According to transition-state theory on HSE06-D3(BJ)//r2SCAN+rVV10, the reaction O-H* + MoO2Cl2 → O-MoO2Cl* + HCl at a full inhibitor layer of (dimethylamino)trimethylsilane (bound by SiMe3(NMe2) + H* → SiC3H9* + C2H7N; 3.4 per nm²), less one molecule per cell, on Si(100)-(2×1) with one Si–OH and one Si–H per dimer and all Si–OH sites along the same edge of the row (1.18 nm² surface unit cell, gas-phase pressure of 10 Pa) (remark: not checked against measurements; an unconfirmed saddle; with estimated vibrations) has a log10 of the net rate per site in s⁻¹, ignoring competing reactions (250 °C) of -0.5, a log10 of the net rate per site in s⁻¹, ignoring competing reactions (400 °C) of -0.6 and a log10 of the net rate per site in s⁻¹, ignoring competing reactions (550 °C) of -0.7.

According to PW6B95-D3(BJ)//ωB97X-D3(BJ), the gas-phase exchange reaction of (TMEDA)NiCl₂ with Si₂H₆ yielding (TMEDA)NiHCl and SiH₃SiH₂Cl (tmeda: tetramethylethylenediamine) (remark: not checked against measurements; a ground state's spin is unsure) has a reaction enthalpy at 298 K of 86.1 kJ/mol.

At the transition-state theory on HSE06-D3(BJ)//r2SCAN+rVV10 level, the reaction O-[C4H12NSi]* + HfCpCl3 → O-Hf(C5H5)Cl2* + [C4H12NSi]Cl (HfCpCl3 = trichloro(cyclopentadienyl)hafnium) at a full inhibitor layer of bis(dimethylamino)dimethylsilane (bound by SiMe2(NMe2)2 + H* → SiC4H12N* + C2H7N; 2.1 per nm²), less one molecule per cell, on amorphous SiO₂ surface with an OH density of 4.1 nm⁻² (1.45 nm² surface unit cell, gas-phase pressure of 10 Pa) (remark: not checked against measurements; one patch of a glass that a learned potential made; the reference layer relaxed to a lower form; the slab has a lower form; with estimated vibrations) shows a log10 of the rate constant of the reaction from the adsorbed state in s⁻¹ (250 °C) of -5.4.

According to LC-ωPBE, a near-interface N dangling bond with mixed back bonds (two Ga, one Al) for Si₃N₄ on polar-oriented Al₀.₂₅Ga₀.₇₅N (0.9 Å into the Al0.25Ga0.75N from interface 2, the N face, (000-1), of Al0.25Ga0.75N against Si3N4, total charge 0, reaction: N• + H2 → N-H + H) (remark: one path at one site in one model; the released atom ends up bonded, not free; an end point may not be fully relaxed; more than one step, with one saddle converged; the path dips below its end; not checked against measurements) has a reverse barrier of 0.93 eV.

At the r2SCAN+rVV10//PBE0-D3(BJ) level, the gas-phase reaction SiI3N(C(CH3)(NCH3))(CH3) → CH3NC(CH3)NCH2 + SiHI3 (remark: not checked against measurements) shows a reaction enthalpy at 298 K of 221.5 kJ/mol.

According to rev-vdW-DF2, the loss of one Cl atom from adsorbed MoCl₅ to the Mo(110) surface, leaving MoCl₄* and Cl*, at a CH₃ precoverage of 7.1 per nm² (surface cell area 1.12 nm²) (remark: this method missed its lab check on clean surfaces' barriers; the layer rearranges into a higher form than its reference, and a lower one may exist; the clean surface's value is doubtful) has an energy of the transition state less that on the clean surface, both relative to the gas of 4.68 eV.

At the B2GP-PLYP-D3(BJ)//ωB97X-D3(BJ) level, the loss of Cl⁻ from BCl₂(NSi₂H₆) on gas-phase electron attachment to leave neutral BCl(NSi₂H₆) (remark: not checked against measurements) shows a thermochemical threshold energy at 0 K of 1.55 eV.

According to r2SCAN-D4//ωB97X-D3(BJ), the gas-phase dissociative ionization e⁻ + Se(vinyl)Cl → Se(vinyl) + Cl⁺ + 2 e⁻ (remark: not checked against measurements) has a thermochemical threshold energy at 0 K of 15.56 eV.

At the ωB97M-V/SMD//B3LYP-D4 level, the second transition state in the aqueous cleavage of the Si-N bond of SiF3-NHSiH3 (a cluster model of silicon nitride) by H3PO4 with H3O⁺ (3 further explicit waters, etchant at 1 mol/L, its parts already together, associative path; at this point: H transfer) shows a Si-N Wiberg bond order (bond to the leaving group) of 0.65, an intrinsic atomic orbital charge on the central Si of 1.99 e and an intrinsic atomic orbital charge on the leaving N of -1.10 e.

At the rev-vdW-DF2 level, single Ti atom on freestanding 1H-NbS₂ monolayer with an S divacancy formed by removing the top and bottom S atoms of one column (remark: the same calculation in r2SCAN+rVV10 missed its lab check) shows an energy relative to the free atom (at the transition state for passing through) of -4.47 eV, an energy relative to bulk Ti (at the transition state for passing through) of 0.92 eV and an energy relative to an adatom on the pristine sheet (at the transition state for passing through) of 2.58 eV.

At the one-shot HSE06 on r2SCAN+rVV10 orbitals and geometries level, a free-standing (011) slab of nonpolar orthorhombic (Pbcn) Hf₀.₅Zr₀.₅O₂ with 5 cation layers (pristine surface, alternating planes of hafnium and zirconium, indexed using lattice parameters 4.9, 5.7 and 5.2 Å) (remark: not checked against measurements; it may have no barrier to the lower form; only metastable; the k-mesh can miss a band edge) shows an electron affinity (from the bulk band edge, face with the higher vacuum level) of 1.29 eV and an electron affinity (from the bulk band edge, face with the lower vacuum level) of 1.00 eV.

At the r2SCAN-D4//rev-vdW-DF2 level, solid Ga(iPr-guan)2(NMe2) (molecular solid, P21/c, 4 f.u. per primitive cell) (remark: the same calculation in rev-vdW-DF2 missed its lab check on differences between like compounds) shows a static sublimation energy (no vibrations) of 115.6 kJ/mol, a sublimation enthalpy at 298 K (estimated as the static energy minus 2RT) of 110.6 kJ/mol and a D4 dispersion part of the static sublimation energy of 83.1 kJ/mol.

According to a collision-limit estimate on ωB97M-V//PBE0-D3(BJ), the gas-phase reaction Ta(GeH3)Cl4 → TaCl4 + GeH3 (remark: not checked against measurements) has a log10 of an upper bound on the high-pressure rate constant in s⁻¹ (200 °C) of 0.0, a log10 of an upper bound on the high-pressure rate constant in s⁻¹ (300 °C) of 3.0 and a log10 of an upper bound on the high-pressure rate constant in s⁻¹ (400 °C) of 5.1.

According to HSE06 on r2SCAN+rVV10 geometries, polar orthorhombic (Pca21) HfO₂ (coherent (nucleation-free) switching through Pbcm, oxygen shifting across the cation planes, (111) film, 0% biaxial strain) (remark: not checked against measurements) has a switching barrier of 200.3 meV per formula unit.

At the CCSD(T)//PBE0-D3(BJ) level, the gas-phase reaction B(OMe)3 + H2O → B(OH)(OMe)2 + MeOH (remark: not checked against measurements) shows a reaction enthalpy at 298 K of 7.3 kJ/mol.

At the DFT (r2SCAN) level, GaN (space group P63mc) with 1.39% Se occupancy of the N sites (6.1×10²⁰ Se atoms per cm³) (periodically doped with neutral impurities, r2SCAN cell parameters from before doping) (remark: the same calculation in HSE06 missed its lab check) shows a change from spin-orbit coupling in the optical effective mass (undoped host with as many electrons in rigid bands) of 0.0 %.

At the rev-vdW-DF2 level, SiIOC(CH3)(CHC(CH3)(O)) adsorbed on Si-terminated MnP-type RhSi(011) (axes b < a < c) shows a net Bader charge on the adsorbate of -0.83 e, a work function change on adsorption (one adsorbate per 1.58 nm²) of -0.20 eV and a highest harmonic wavenumber of the adsorbate of 3065 cm-1.

At the DFT (PBEsol) level, a hafnium-on-aluminum substitution (HfAl) in L12 Al₃Sc (space group Pm3̄m) (remark: not checked against measurements) shows a lowest principal value of the elastic dipole (positive if it expands the crystal) of 5.6 eV, a middle principal value of the elastic dipole (positive if it expands the crystal) of 5.6 eV and a highest principal value of the elastic dipole (positive if it expands the crystal) of 8.3 eV.

At the ωB97X-D3(BJ) level, the transition state of the gas-phase ligand exchange Rh(CH2CHCHCH2)Cp + AlH3 → RhH(CH2CHCHCH2) + AlH2Cp (singlet PES, step 1/2) shows a Rh-C distance (bond that the reaction breaks) of 2.17 Å, a Rh-C Mayer bond order (bond that the reaction breaks) of 1.36, a Al-H distance (bond that the reaction breaks) of 1.61 Å, a Al-H Mayer bond order (bond that the reaction breaks) of 0.79, a Rh-H distance (bond that the reaction forms) of 2.26 Å and a Rh-H Mayer bond order (bond that the reaction forms) of 0.15.

According to r2SCAN+rVV10, titanium-doped ZrO₂, antipolar orthorhombic phase (Pbca), dopant concentration 6.25% of cation sites (in-plane lattice fixed to the polar phase's (001) plane at 0% biaxial strain, most stable orientation of this phase, one Zr₃₀Ti₂O₆₄ special quasirandom structure) (remark: not checked against measurements) has a shortest edge of the pseudocubic cell of 5.011 Å, a middle edge of the pseudocubic cell of 5.040 Å and a longest edge of the pseudocubic cell of 5.264 Å.

According to r2SCAN on r2SCAN+rVV10 geometries, a Cl atom (in Cl2MoO2; bonded to Mo) of reacted MoO2Cl2 (split into ClMoO2 (on Ga and N) and Cl (on Ga)) on bare (101̄0) face of GaN (coverage = 1.01/nm2) (remark: other products may be lower; less sure, as electrons probably drifted into a level that the hole pulls down) has a Bader charge of Cl (with the core hole, counting its charge) of 0.12 e and an adsorbate's gain of Bader electrons with the core hole (which overstates the charge transfer) of 0.35.

At the binary-encounter-Bethe (BEB) theory on Hartree-Fock orbitals with an ωB97M-V threshold level, gaseous NbOBr3 (name: tribromooxoniobium) (remark: not checked against measurements; Hartree-Fock's electronic state may differ from DFT's) shows a total electron-impact ionization cross section at 100 eV of 14.9 Å², a total electron-impact ionization cross section at 200 eV of 11.7 Å², a total electron-impact ionization cross section at 500 eV of 6.78 Å² and a total electron-impact ionization cross section at 1000 eV of 4.10 Å².

At the PBEsol + non-self-consistent spin-orbit coupling on rescaled r2SCAN geometries level, tetragonal Mo₂N (molybdenum nitride) (space group I4₁/amd) (remark: not checked against measurements) shows a bulk ballistic conductance per area at 300 K (along [110]) of 0.920 ×10¹⁵ S/m².

According to DFT (r2SCAN), Cl substituting for Ni at the coincidence interface of Si-terminated NiSi2(111) with Ti-terminated TiN(111) (substituting on the most open Ni site, one solute atom per 0.88 nm², matched at 7:12 surface cells, rotated by 10.9°, TiN strained by -2.8% and -2.8%) (remark: not checked against measurements; an idealized interface, with no sites tried inside the TiN; the solute relaxes over 1 Å off that site) has a segregation energy from a substitutional site in bulk NiSi2 (negative if bound) of -3.08 eV.